compound	system	theory	remark	adsorption energy (negative if bound) [eV]
Hf(NEt2)4 adsorbed on α-cristobalite SiO2(101) with 4.9 single silanols per nm²	molecular adsorption, coverage 0.61 nm⁻²	HSE06-D3//r2SCAN+rVV10	the same calculation in r2SCAN+rVV10 missed its lab check; at best metastable, as a reacted form is lower in r2SCAN+rVV10	-1.20